Compound, Space group, System, Method, Surface formation energy [J/m²]
Zr2Ag2Al, I4/mmm, (001) surface plane, r2SCAN, 1.0